Compound; Space group; System; Functional; Result
Zr3TiO8; I-42m; -1.5% biaxial strain in the (001) plane; DFT-PBE; average volume per atom 11.1 Å^3/atom
P4TlY3Zn; P-43m; (001) plane strained biaxially by -0.8%; PET-OMAD-S (machine-learned potential); average volume per atom 28.8 Å^3/atom
Bi2O6PbSn; Pmm2; -; DFT-PBEsol; conduction-band effective mass 0.57 m0
tetragonal Ruddlesden-Popper Hf2O7Sr3; -; uniaxially strained by +1% along [110]; DFT-PBEsol; calculated smallest direct gap 3.747 eV
S3W; Pm-3m; -; DFT-PBEsol; average volume per atom 25.0 Å^3/atom
AlIn6P3Sb4; R3m; -; PET-OMat-S (machine-learned potential); "elastic tensor component C44 19.03 GPa; Hill-averaged Poisson ratio 0.286; Vickers hardness (empirical model) 3.327 GPa; v_L (polycrystal) 3.864 km/s; shear sound speed (polycrystalline) 2.114 km/s; Θ_D (elastic) 223.0 K"
CdSe3Te4Zn6; R3m; -; DFT-r2SCAN; formation energy from the elements -0.64 eV atom⁻¹
calcite BLuO3; -; (0001) plane strained biaxially by -1%; HSE06@PBE; calculated smallest direct gap 7.434 eV